{"compound": "InGaZnO4 (IGZO)", "space_group": "P2/m, monoclinic", "system": "In on the Zn site, Ga and Zn ordered in rows, charge +1, atom: In with 5 O at 2.05 to 2.25 Å, part of the defect", "method": "PBEsol ΔSCF on r2SCAN geometries", "remark": "such values missed their lab check, which had only other elements", "In 3d core-level binding energy shift relative to the average over In sites in the perfect crystal [eV]": 0.71}